Calculated properties

DFT-r2SCAN predicts that Cu2SeS in #122 has a theoretical band gap of 0.00 eV.
r²SCAN+rVV10 predicts that Y4GeSb2Se in #10 has a C46 of 18.0 GPa.